formula	symmetry	system	theory	remark	result
Pt$_5$AlP	P4/mmm	-	DFT (PBEsol)	-	electrical resistivity anisotropy ratio (max/min) 1.57; phonon contribution to the resistivity at T = 300 K along the best-conducting axis 14.90 micro-ohm cm; 300 K nanowire resistivity for a square cross section 8 nm on a side 46.8 micro-ohm cm
Sr2Pb	P63/mmc	-	r2SCAN meta-GGA	-	hyperbolic bandwidth 0.00 eV; metric chroma (C*) 9; L* 80; red–green coordinate a* -5; CIELAB b* 7; flat-surface solar absorptance 51 %
α-BIBO	-	gap: HSE06, wavelength: 589, thickness: 500	PBE with spin-orbit coupling, by independent particles and with the shift to HSE06's gap, where absorption reaches 1 per μm	by direct transitions alone, 0.33 eV above the indirect gap	E(α = 1 μm⁻¹) with SOC 5.20 eV
LiSi$_2$P$_3$	Imm2	-	TASK	-	TASK-calculated energy separation between the lowest direct gap and the fundamental gap 0.00 eV